Calculated properties

Hg2CdSe3 (Cc) was studied in HSE06, where its computed bandgap equals 0.37 eV. YAg5Al2 (Immm) was studied in r²SCAN, where its R at λ = 450 nm equals 45 %, its R at λ = 550 nm equals 58 %, its R at λ = 633 nm equals 68 % and its R at λ = 650 nm equals 70 %. MgSn3 (Pm-3m) was studied in r²SCAN, where its E_form equals 0.09 eV per atom. Ag3Au6Ge (P21/m) was studied in r²SCAN, where its Drude plasma energy ħΩ_p equals 5.16 eV, its root mean square (RMS) electron velocity on the Fermi surface equals 7.80 ×10⁵ m/s, its ρ_0λ product equals 15.1 ×10⁻¹⁶ Ω m², its minimum plasma energy ħω_p equals 4.73 eV, its maximum plasma energy ħω_p equals 5.83 eV and its best-axis ρλ equals 12.5 ×10⁻¹⁶ Ω m². Within HSE06, PtAu2Zn (P4mm) is found to have a computed bandgap of 0.00 eV. La2Sc3In4 (P21/c) was studied in r²SCAN (remark: metallic, and in good metals electrons carry most of the heat), where its K/μ equals 1.90, its speed of longitudinal sound waves equals 4.19 km s⁻¹, its shear sound velocity equals 2.33 km s⁻¹, its v_m equals 2.59 km s⁻¹, its Debye temperature (Θ_D) equals 256 K and its lower limit of lattice thermal conductivity equals 0.54 W/(m·K). tetragonal cesium pertechnetate was studied in r²SCAN, where its volume per atom equals 21.3 Å^3/atom. Within r²SCAN, Sc5Rh2PdIn2 (P4/mbm) is found to have a Drude plasma energy ħΩ_p of 2.77 eV, a root mean square (RMS) electron velocity on the Fermi surface of 2.94 ×10⁵ m/s, a ρ_0λ product of 21.8 ×10⁻¹⁶ Ω m², a minimum plasma energy ħω_p of 2.28 eV, a maximum plasma energy ħω_p of 3.55 eV and a best-axis ρλ of 16.8 ×10⁻¹⁶ Ω m².